DFT results

## MoRuScO₆ in P-42₁m
r²SCAN results
remark: the magnetic order is undecided
net moment: 0.0 μB per atom

## NiMnSi₂ in P2₁, double counting: fixed, bands: r2scan, kelvin: 600
r2SCAN+DMFT at 600 K with a fixed double counting results
magnetic ions' share of the states at the poorer edge of the gap by DMFT, taken as 0 if there is no gap or a wide band sets it: 0.00 %

## ZnCdTe₂ in I-42d
r²SCAN results
bulk modulus: 45 GPa

## K4Fe3GaO8 in P-4
r2SCAN+U results
largest atomic moment: 3.72 μB
magnetisation: 0.00 T
lead of parallel spins over the best other order: -209 meV per magnetic atom

## Cu₂NdO₄ in C2/c
r2SCANh results
remark: 4f levels left out
calculated least direct gap: 1.58 eV

## Re₈Ca₄SrBa₃O₂₄ in Pmm2
HSE results
net moment: 0.0 μB per atom

## Ba3MoS6 in Cmc21
r²SCAN results
volume: 34 Å³ per atom

## Cu2Sn2O5 in P-1
r2SCAN+rVV10 results
remark: the magnetic order is undecided
net moment: 0.0 μB per atom

## Mg₂SiO₄ (magnesium orthosilicate) in R-3
r²SCAN results
net moment: 0.0 μB per atom

## Cr₉Cd₃TeS₁₅ in Pm
HSE results
calculated band gap: 1.2 eV

## (1-10) AlGa₄Cu₃V₁₂N₄ surface in P1
r²SCAN results
surface energy: 2.4 J/m²

## SrPbLa2Ni2Ru2O12 in P-1
r²SCAN results
volume: 12 Å³ per atom

## Ti₄GaSbO₁₂ in Fdd2
r2SCANh results
calculated band gap: 3.2 eV

## Ba2IrO3N in Immm
r²SCAN results
density: 8.19 g/cm³
energy above competing phases: 138 meV/atom
cohesive energy: 5.24 eV/atom
states at Fermi level: 0.20 per eV per atom

## HfAuTlO₅ in P1
r²SCAN results
calculated band gap: 1.7 eV

## Bi₃Te₄ in R-3m
r2SCAN+rVV10 results
density: 7.83 g/cm³
energy above competing phases: 71 meV/atom
cohesive energy: 2.71 eV/atom
states at Fermi level: 0.47 per eV per atom